Simulation summary

With DFT-PBEsol, we obtain for the (10-10) face of delta-AuSn (film thickness 7.5 Å) a density of states within about 0.2 eV of the Fermi level of 0.537 states/eV per atom.
Calculations on the (110) face of beta-lithium aluminide (film thickness 20.2 Å) with DFT-PBEsol yield a density of states within about 0.2 eV of the Fermi level of 0.183 states/eV per atom.
Calculations on monoclinic VReSi4 in C2/m, no. 12 with DFT-PBE yield a density of states within about 0.2 eV of the Fermi level of 0.146 states/eV per atom.
With DFT-r2SCAN, we obtain for the (0001) face of D019 WIr3 in P6_3/mmc, no. 194 (film thickness 4.4 Å) (remark: doubtful) a density of states within about 0.2 eV of the Fermi level of 1.129 states/eV per atom.
With DFT-r2SCAN, we obtain for the (11-20) surface of HfNb2VC4 in R3m (6.3 Å film) a density of states within about 0.2 eV of the Fermi level of 0.416 states/eV per atom.
With DFT-PBEsol, we obtain for the (11-20) face of trigonal CoPdNi in P3m1, no. 156 (film thickness 5.2 Å) a density of states within about 0.2 eV of the Fermi level of 1.229 states/eV per atom, a spin polarisation near the Fermi level of -76.86 % and a largest spin moment on one atom of 1.978 μB.
With r2SCAN+SOC, we obtain for the (001) face of orthorhombic ThRu2B2 in Fddd, no. 70 (film thickness 7.5 Å) a density of states within about 0.2 eV of the Fermi level of 0.558 states/eV per atom.
Calculations on the (110) surface of Ru2CoCu in Pmmm (4.2 Å film) with DFT-PBEsol (remark: doubtful) yield a density of states within about 0.2 eV of the Fermi level of 1.334 states/eV per atom.